Simulation summary

At the transition-state theory on optB88-vdW//r²SCAN+rVV10 level, tetrakis(ethylmethylamido)hafnium adsorbed on (110) face of tungsten with a half monolayer of atomic oxygen adsorbed in threefold hollow positions (2×1 periodicity) (A = 1.13 nm², P = 10 Pa) (remark: not checked against measurements; crowded by its periodic images) shows a lg θeq for molecular adsorption at 250 °C, with no reactions considered of 0.0.
At the transition-state theory on ωB97M-V//r²SCAN+rVV10 level, hexafluoroacetylacetone (enol) adsorbed on methylated amorphous SiO2 as a model for SiOCH, with 2.8 Si–CH3 nm⁻² and 1.4 OH nm⁻² (A = 1.45 nm², P = 10 Pa) (remark: not checked against measurements; one patch of a glass that a learned potential made; the slab may have a lower form) shows a lg θeq for molecular adsorption at 250 °C, with no reactions considered of -6.6.